DFT results

Ga1 Hf4 Sn1 (Pbcm) (2 + 2 superlattice) was studied in PET-MAD-S 1.6 (machine-learned potential), where its incompressibility equals 106 GPa.
Experimentally, CaO (Fm-3m) has a bulk modulus of 105.9 GPa (lime, adiabatic, ultrasonic). Within MACE-MPA-0+D3(BJ) (machine-learned potential), rock-salt CaO (Fm-3m) is found to have an incompressibility of 113 GPa.
Within r²SCAN, Cu1 In1 S1 Se1 (Pmm2) (1 + 1 superlattice) is found to have an incompressibility of 68 GPa.
Within GGA-PBEsol, N2 Sc1 Y1 (P4/nmm) (2 + 2 superlattice) is found to have an incompressibility of 183 GPa.
Within PET-OMAD-S (machine-learned potential), S1 Ti3 (Cmcm) is found to have an incompressibility of 131 GPa.
In experiments on CuInSe2 (I-42d), the bulk modulus is 75 GPa. CuAu-ordered CuInSe2 was studied in PET-MAD-S 1.6 (machine-learned potential), where its incompressibility equals 59 GPa.
Cd1 Hg2 S4 Zn1 (Pm) (2 + 2 superlattice) was studied in Stillinger-Weber (force field), where its incompressibility equals 70 GPa.
Within MACE-MPA-0 (machine-learned potential), Fe3 Nb1 Pt3 Ti1 (Pmmm) (2 + 2 superlattice) is found to have an incompressibility of 208 GPa.
Co1 Cu2 (Cmcm) was studied in MACE-MPA-0 (machine-learned potential), where its incompressibility equals 145 GPa.
Co1 Cu2 Nb1 Ni1 Ti1 (P-3m1) (2 + 2 superlattice) was studied in MACE-MPA-0 (machine-learned potential), where its incompressibility equals 163 GPa.
Within PET-OMat-S (machine-learned potential), Co2 Mn2 Pb1 Sn1 Zr2 (P-4m2) (1 + 1 superlattice) (remark: not the ground state) is found to have an incompressibility of 140 GPa.
CoNi3Se2S2 (P-42m) (2 + 2 superlattice) was studied in PET-OMat-S (machine-learned potential), where its incompressibility equals 38 GPa.